Computed values

Mg$_{3}$MnScN$_{4}$ (space group P2$_{1}$/m) by r2SCAN meta-GGA -> largest atomic moment 2.84 μB, magnetisation 0.00 T, size of the spin polarisation at Fermi level 0.00 %, lead of parallel spins over the best other order -411 meV per magnetic atom
Fe$_{2}$MoO$_{6}$ (space group P2/c) by r2SCAN+U -> largest atomic moment 3.77 μB, magnetisation 0.00 T, lead of parallel spins over the best other order -212.1 meV per magnetic atom